{"formula": "HfGe(PO₄)₂", "sg": "#5", "xc": "HSE06", "computed direct band gap [eV]": 5.09, "computed Eg^SOC [eV]": 5.03, "volumetric mass density [g/cm^3]": 3.38, "E_hull (compound itself excluded from the hull) [meV per atom]": 39}
{"formula": "norbergite-type Al₃BO₆", "xc": "r²SCAN+rVV10", "K0 [GPa]": 234}
{"formula": "(112̄2)-oriented TlTiSbO₆ surface", "sg": "#149", "xc": "r2SCAN", "E_surf [J m⁻²]": 1.05}
{"formula": "(0001)-oriented Zr₄C₃Te₂ surface", "sg": "#194", "xc": "r2SCAN", "electron work function [eV]": 4.55}
{"formula": "ZrSi2-type hafnium digermanide", "xc": "r2SCAN", "volumetric mass density [g/cm^3]": 10.08, "E_hull (compound itself excluded from the hull) [meV per atom]": -22, "cohesion energy [eV atom⁻¹]": 5.21, "total DOS at the Fermi energy [per eV per atom]": 0.26}
{"formula": "ordered ZrIn₀.₂₅Ga₂.₇₅", "sg": "#139", "xc": "r2SCAN", "ΔEf [eV atom⁻¹]": -0.45}
{"formula": "La₂AlN₃", "sg": "#15", "xc": "r²SCANh", "ΔEf [eV atom⁻¹]": -1.60}
{"formula": "Pt₂PbSb", "sg": "#59", "case": "hydrogen interstitial", "xc": "r2SCAN", "H–host binding energy for a single guest atom [eV]": -0.70, "relaxation volume Ω_rel of an interstitial hydrogen atom [Å3]": 9.6, "total magnetic moment of the cell with one extra H atom relative to the pristine cell [μ_B]": 0.00}
{"formula": "PdPt₄", "sg": "#166", "xc": "r2SCAN", "computed energy gap [eV]": 0.00}
{"formula": "Ag₆Re₂O₈TeSe", "sg": "#4", "xc": "HSEsol", "computed direct band gap [eV]": 1.87, "computed Eg^SOC [eV]": 1.86, "volumetric mass density [g/cm^3]": 6.28, "E_hull (compound itself excluded from the hull) [meV per atom]": 68}
{"formula": "(010)-oriented Ni₂Ge₂Se₃S surface", "sg": "#42", "xc": "PET-MAD, on structures that it relaxed and DFT didn't", "remark": "on (010), next to Ni", "dissociative adsorption barrier of gas-phase H₂ (MLIP, on MLIP-relaxed structures) [eV]": 0.57, "energy of the H₂ dissociation transition state, optimised and evaluated with a machine-learned interatomic potential [eV]": 0.57, "MLIP energy of adjacent coadsorbed H₂ fragments (MLIP-relaxed structures) [eV]": 0.48}
{"formula": "Ag14Te", "sg": "P4/nmm", "xc": "r²SCAN+rVV10", "ΔEf [eV atom⁻¹]": 0.01}
{"formula": "NiPd₂", "sg": "#139", "xc": "r2SCAN", "volume [Å^3/atom]": 13.6}
{"formula": "α-manganese(IV) oxide", "xc": "r²SCAN+U", "average surface energy of the equilibrium crystal shape [J m⁻²]": 1.16, "area fraction of the dominant facet family in the Wulff shape [%]": 38, "flatness of the equilibrium crystal shape": 1, "equilibrium crystal shape (ECS) elongation": 1.63, "equilibrium morphology sphericity": 0.90, "5 nm particle formation energy [eV atom⁻¹]": -1.720}
{"formula": "CoNi₅Cu₅ZnH₆", "sg": "#47", "xc": "r2SCAN", "volume [Å^3/atom]": 8.1}
{"formula": "Ag3NbSe4", "sg": "P-43m", "xc": "r²SCAN+rVV10", "volume [Å^3/atom]": 28.8}
{"formula": "Rb2LiLaH6", "sg": "Fm-3m", "xc": "QSGW with the vertex", "Eg (QSGW with vertex corrections) [eV]": 4.23, "smallest direct gap in vertex-corrected quasiparticle self-consistent GW [eV]": 4.82}
{"formula": "LiGdSi₂N₄", "sg": "#82", "xc": "r2SCAN", "ΔEf [eV atom⁻¹]": -1.40}
{"formula": "CaSmSi₂", "sg": "#59", "xc": "r2SCAN", "volumetric mass density [g/cm^3]": 4.38, "E_hull (compound itself excluded from the hull) [meV per atom]": 0, "total DOS at the Fermi energy [per eV per atom]": 0.43}
{"formula": "AgAl5Se5S3", "sg": "P-43m", "case": "interstitial H", "xc": "r²SCAN, against HSE06's band edges", "donor ionisation energy (EC − ED) [eV]": 0.76, "acceptor level above the VBM [eV]": 1.45, "energy separation between the deepest defect level and the nearest band edge [eV]": 0.76, "H⁺ interstitial formation energy at the valence band edge [eV]": 0.53}
{"formula": "Zn₄InAl₅S₁₂", "sg": "#1", "xc": "HSE06", "volume [Å^3/atom]": 21.8}
{"formula": "AuSeO₃", "sg": "#2", "xc": "optB86b-vdW", "ΔEf [eV atom⁻¹]": -0.50}
{"formula": "Fe11Ti(PO4)8", "sg": "P-1", "case": "carriers: electrons", "xc": "HSE06", "remark": "without spin-orbit coupling", "HSE06 conduction-band effective mass in the light-mass direction [m₀]": 14.39, "HSE06 conduction-band effective mass in the heavy-mass direction [m₀]": 37.64, "assured m*_DOS,e (HSE06) [m₀]": 3.08, "electron Fermi-surface complexity factor calculated with the HSE06 hybrid functional": 0.1, "assured electron Fermi-surface complexity factor Nv*K* at the HSE06 level": 0.1, "minimum vertical separation between the two lowest conduction bands near the CBM (HSE06) [eV]": 0.00}
{"formula": "antiperovskite manganese nickel nitride", "sg": "#221", "xc": "r2SCAN", "ΔEf [eV atom⁻¹]": -0.36}